DFT results

With HSE06@PBE, we obtain for Cd4SSe2Te (space group Pm) (-1.5% uniaxial strain along [010]) a theoretical bandgap energy of 0.9 eV.
Calculations on CoCuAl (space group No. 156) with PET-OMat-S (machine-learned potential) yield a lowest optical phonon frequency at Γ (imaginary shown as negative) of 111.8 cm^-1.